DFT results

When tetragonal ordered Hf$_{0.5}$Zr$_{0.5}$GeO$_{4}$ (I$\bar{4}$, no. 82) (+1.6% biaxial strain in the (001) plane) is calculated with PBEsol (remark: doubtful), the hole effective mass (harmonic mean over directions) is 5.342 m_0.

When SnGeSTe (R3m) (+2.25% shear strain between [1-100] and [0001]) is calculated with SCAN, the CBM effective mass is 0.18 m_0.